MgCd3B8 (space group P6/mmm)
functional: r2SCAN
volume per atom: 11 Å3/atom

Ca₃Fe₂O₉Pb (space group P-3m1, #164), in the unit cell of Ba₃Fe₂PbO₉
functional: LDA
net magnetic moment μ: 0.5 μB per atom

Fe₃S₄Ti₂ (space group Cm, #8)
functional: PBEsol
remark: doubtful: two programs disagree under PBEsol
alloy formation enthalpy from the I4/m parent compounds Ti₅S₄ and Fe₅S₄: 35.56 meV/atom

AgCa₂InS₄ (space group Cm, #8)
functional: LDA
computed band gap: 0.4 eV

CsLi2VO4 (space group I-42m)
functional: BLYP
direction-averaged optical dielectric constant: 3.252
n_∞ (orientational average): 1.803
n_e − n_o: 0.034

Au₃BaO₆Sr₂ (space group C2/m, #12)
functional: HSE06
ΔH_f: -1.2 eV per atom

body-centered cubic vanadium metal, ε_[111] = +1.5%, uniaxial
functional: PET-OMAD-S (machine-learned potential)
E(ε) − E(0): -0.133 meV/atom
uniaxial stress (tension positive): -0.216 GPa

HgMg₃Mn₂Te₆ (space group P3m1, #156)
functional: r2SCAN+rVV10
remark: not the ground state
computed band gap: 0.8 eV

zinc-blende aluminium arsenide, [001], [110] shear strain component = +2.4%
functional: PBEsol
E(ε) − E(0): 2.119 meV/atom
shear component of the stress tensor: 1.235 GPa

KTlAu4Nb2S8 (space group Pm)
functional: PBEsol
ΔH_f: -0.6 eV per atom

MgS₂Se₂Te₂Zn₅ (space group C2, #5)
functional: mBEEF
harmonic average of the effective mass of holes over crystal directions: 0.356 m₀

Br₂Cl₄Cs₂Ti (space group C2/m, #12)
functional: PBEsol
remark: without LO-TO splitting
highest optical phonon frequency at Γ: 322 cm-1

Cu₃SSe₃V (space group R3m, #160)
functional: r2SCAN
conduction-band effective mass: 1.66 m₀

TiNbMoAl5 (space group P4/mmm)
functional: HSE06
remark: without LO-TO splitting
highest optical phonon frequency at Γ: 348 cm-1

AlGaK₂O₄ (space group P2/m, #10)
functional: PBEsol
remark: doubtful
harmonic average of the effective mass of holes over crystal directions: 1.395 m₀

GeHf₂ (space group I4/mcm, #140), ε_biax = -3% in the (001) plane
functional: r2SCAN+SOC
DOS near E_F (about ±0.2 eV): 0.432 states/eV per atom
E(ε) − E(0): 35.66 meV/atom
half-trace of the in-plane stress tensor (compression negative): -9.957 GPa

Cs3LaIn2S6 (space group Cm)
functional: PBEsol
polycrystalline shear modulus in the Voigt-Reuss-Hill approximation: 18.51 GPa
Young's modulus E in the Hill approximation: 48.43 GPa
Hill-averaged Poisson ratio: 0.308
longitudinal sound velocity v_l (polycrystalline): 3.747 km/s
aggregate shear-wave velocity V_S: 1.972 km/s

Au₂C₂N₂OS (space group Pm, #6), ε_biax = +3% in the (001) plane
functional: TPSSh
computed band gap: 2.8 eV

CuSnSrZn₂ (space group Imm2, #44)
functional: PET-MAD-S 1.6 (machine-learned potential)
volume per atom: 21 Å3/atom

ordered Ba₀.₅Sr₀.₅Te (space group P4/mmm, #123)
functional: PBEsol on HSE06 bands+SOC
one-third of the trace of the electron mobility tensor at room temperature: 52.40 cm²/(V s)
ab-plane electron mobility μ_e at room temperature: 54.79 cm²/(V s)
300 K electron mobility along the crystallographic c-axis: 47.62 cm²/(V s)
electron mobility along the stress direction at room temperature: 47.62 cm²/(V s)
μ_n (⊥ stress, avg., 300 K): 54.79 cm²/(V s)

InIrMgZr (space group F-43m, #216), ε_[110] = -3%, uniaxial
functional: PET-OMat-S (machine-learned potential)
volume per atom: 18 Å3/atom

Fe₃GaSi₂ (space group P6/mmm, #191), ε_biax = -1.6% in the (0001) plane
functional: PBEsol
computed band gap: 0.0 eV

Mo3S4SeTe (space group Cm), at 2 GPa
functional: r2SCAN+D3(BJ)
maximum first-shell bond length around molybdenum: 2.703 Å
relative volume change: -4.090 %

AlAs₅Ga₅P (space group P3m1, #156)
functional: PET-OMat-S (machine-learned potential)
remark: without LO-TO splitting
highest optical phonon frequency at Γ: 360 cm-1

Ba2IrCu (space group R3m)
functional: r2SCAN
density: 6.223 g/cm³
average nearest-neighbor distance: 2.887 Å
lattice parameter along the a axis: 4.389 Å
c: 25.45 Å
average nearest-neighbor distance at the 3-coordinate Ir site: 2.534 Å

CaO₆SW (space group P3, #143)
functional: optB88-vdW
computed band gap: 2.9 eV

ReS₃TeV (space group P3m1, #156), in the unit cell of MoReS₃Te
functional: PBEsol+SOC
computed band gap: 0.0 eV

AlB4N5 (space group R3m), +1% biaxial strain in the (0001) plane
functional: PBEsol
volume per atom: 7 Å3/atom

AgAuIn₄ (space group P4/mmm, #123)
functional: r2SCAN
volume per atom: 24 Å3/atom

Al₃Sr₂Zn (space group Cm, #8)
functional: LDA
remark: doubtful: it includes the strain energy of another functional's geometry
ΔH_f: -0.3 eV per atom

At₃CsRb₂ (space group P-3m1, #164)
functional: r2SCAN
volume per atom: 57 Å3/atom

Cd₂S₄Th (space group Cmmm, #65)
functional: DD-RSH-CAM+SOC
computed minimum direct band gap: 1.621 eV